Computed values

r2SCAN predicts that Ag diffusion along the coincidence interface of Cu(111) with Ta-terminated WC-type TaN(0001) (matched at 4:3 surface cells, rotated by 30°, TaN strained by -0.6% and -0.6%) (remark: this method missed its lab check; an idealized interface) has an energy of Ag in the substitutional position above its ground-state configuration there of 0.00 eV and an energy of the Ag–vacancy pair on the Cu lattice sites above the Ag ground-state configuration there of 0.41 eV.
RPBE gives Ag migration in bulk Rh (remark: the same calculation in r2SCAN missed its lab check) an energy of Ag in the substitutional position above its ground-state configuration there of 0.00 eV and an energy of the Ag–vacancy pair on the Rh lattice sites above the Ag ground-state configuration there of 1.50 eV.